{"compound": "Al(C2H5)3 on the Al-terminated (110) surface of Al3Ta precovered with 15.1 F/nm²", "system": "1.4 nm² surface supercell", "method": "rev-vdW-DF2", "remark": "the surface itself rearranges; the layer has a lower arrangement that the search missed; the search may have missed a lower arrangement of the layer; may include a further rebuilding of the surface", "d(Al–C) in the adsorbate [Å]": 2.00, "longest intra-adsorbate C-C bond length [Å]": 1.54}